{"compound": "clean (0001) facet of Ru", "system": "reaction [C6H6N]* + AlMe3 → Me* + [C6H6N]AlMe2* (AlMe3 = trimethylaluminium) at a full inhibitor layer of aniline (bound by aniline → C6H6N* + ½ H2; 1.9 per nm²), 1.57 nm² periodic slab, gas held at 10 Pa", "method": "transition-state theory on rev-vdW-DF2//r2SCAN+rVV10", "remark": "not checked against measurements; a higher saddle may lie on the way; from a constrained structure, not a true saddle; with estimated vibrations", "lg(k/s⁻¹) for the reaction starting from the adsorbed state, 250 °C": 9.6}